Calculated properties

Al2 Ba1 Sr1 in #63, (110) face, 4.4 Å film / PBEsol / D(E) averaged from about 0.2 eV below to about 0.2 eV above E$_F$ 0.785 states/eV per atom
Pt2 Sc1 Zn1 in #123, neutral V$_\text{Sc}$ center, 32-atom cell, from the pure elements / LDA (remark: doubtful: it includes the strain energy of another functional's geometry) / defect formation energy 5.01 eV
alpha-diarsenic triselenide / HSE06+D3(BJ) / computed maximum gap around the Fermi energy 2.084 eV / computed HOMO-LUMO gap 2.084 eV; vs observed: band gap = 1.8 eV
Ir2 Si2 Sr1 in #139, (100) face, 8.2 Å film / BLYP / D(E) averaged from about 0.2 eV below to about 0.2 eV above E$_F$ 0.391 states/eV per atom
TiSn3S6Se2 in R-3m, neutral S vacancy, 24-atom cell, from the pure elements / HSE06 (remark: doubtful: it includes the strain energy of another functional's geometry) / defect formation energy 1.08 eV
Hf2 Mn1 O3 in #190 / PET-OMat-S (machine-learned potential) / speed of sound (shear waves, polycrystal) 2.691 km/s / Debye temperature derived from elastic moduli 387.4 K
Ac1 Cl4 K1 in #227 / PET-MAD-S 1.6 (machine-learned potential) / V/N 31.1 A^3/atom
Ba1 La1 Mg1 O6 Ru1 in #82, Cs$_\text{Ba}$ center, 1 in 4 / r2SCAN+rVV10 (remark: not the ground state) / computed maximum gap around the Fermi energy 0.779 eV / computed HOMO-LUMO gap 0.000 eV
ZrRu2Sn in P4/mmm, neutral Zr-on-Ru antisite, 32-atom cell, from the pure elements / PBEsol / defect formation energy 1.84 eV
O4 Pb1 Sr3 in #221 / RPA@r2SCAN / E$_{form}$ -2.56 eV/atom
δ′-niobium(III) nitride, As$_\text{Nb}$ center, 1 in 24 / r2SCAN / D(E) averaged from about 0.4 eV below to about 0.4 eV above E$_F$ 0.200 states/eV per atom
Hf4 Ru1 Zn3 in #123, (110) face, 9.2 Å film / PBEsol / computed bandgap energy 0.00 eV
Mo2Co3NiSi6 in Pm / MACE-MPA-0 (machine-learned potential) / E$_{form}$ -0.29 eV/atom
LiEuPSe4 in Ama2, As substituting for P, 16.7% As / PBEsol (remark: doubtful: the run may have ended in a false, metastable or unconverged electronic or spin state) / mean distance between the dopant and its 4 nearest neighbours 2.406 angstrom
Ru2CoCu in P-6m2 / PET-OMat-S (machine-learned potential) / V/N 12.7 A^3/atom
Cd2 Hg3 Te7 Zn2 in #8, neutral V$_\text{Zn}$ center (site 1 of 2), 42-atom cell, from the pure elements / PBEsol / defect formation energy 2.01 eV
Sn3 Te1 in #123 / r2SCAN / D(E) averaged from about 0.2 eV below to about 0.2 eV above E$_F$ 0.408 states/eV per atom
In1 Na3 O8 P2 in #12, Ge$_\text{P}$ center, 1 in 8 / r2SCAN+D3(BJ)-ATM / total spin magnetic moment of the cell 1 μ_B / max. atomic spin moment m$_s$ 0.657 μ_B
NbB$_2$ (niobium diboride) in #164, Cl$_\text{B}$ center, 1 in 36 / HSE06 (remark: doubtful: it includes the strain energy of another functional's geometry) / energy of substitution 9.08 eV
InGa2AsSb2 in Cm, (010) surface, 6.5 Å film / HSE06 / computed bandgap energy 0.71 eV
rock-salt SnTe in Fm-3m, (11-20) surface, 4.4 Å film / LDA (remark: doubtful: it includes the strain energy of another functional's geometry) / surface energy γ 0.33 J/m^2
SnGeSe2Te2 in P1 / optB86b-vdW (remark: doubtful: it includes the strain energy of another functional's geometry) / E$_{form}$ -0.13 eV/atom
ScPd2In7 in I4/mmm, neutral In vacancy (4-fold site), 30-atom cell, from the pure elements / PBEsol / defect formation energy 1.28 eV
2H-TaS2 in P63/mmc, sheet, 4 layers / rev-vdW-DF2 / computed bandgap energy 0.00 eV
Al6 Ba1 Rh1 in #123, neutral V$_\text{Rh}$ center, 32-atom cell, from the pure elements / r2SCAN+rVV10 (remark: doubtful: it includes the strain energy of another functional's geometry) / defect formation energy 3.41 eV
Ba1 In2 O4 in #141, F$_\text{O}$ center, 1 in 16 / r2SCAN / energy of substitution -0.43 eV
Al1 Fe3 Ga1 in #166, (10$\bar{1}$1) face, 16.7 Å film / r2SCAN / computed bandgap energy 0.00 eV
Pd2 Sn1 in #189 / HSE06 / D(E) averaged from about 0.4 eV below to about 0.4 eV above E$_F$ 0.227 states/eV per atom / Hill-averaged shear modulus G$_H$ 47.51 GPa / VRH-averaged elastic modulus E 128.6 GPa / elastic modulus C$_{11}$ 226.4 GPa / elastic modulus C$_{12}$ 132.7 GPa / elastic modulus C$_{13}$ 117.5 GPa
S2 Se1 Y4 in #166, (11$\bar{2}$0) face, 9.6 Å film / PET-OMAD-S (machine-learned potential) / surface energy γ 1.07 J/m^2
La1 Ru1 Si2 in #11, (010) face, 10.2 Å film / r2SCAN / computed bandgap energy 0.00 eV
ZnIn4P4S in R3m / HSE12s / computed bandgap energy 1.41 eV
Ga2 Nb1 Ta2 in #127, (100) face, 13.7 Å film / BEEF-vdW (remark: doubtful: it includes the strain energy of another functional's geometry) / surface energy γ 2.64 J/m^2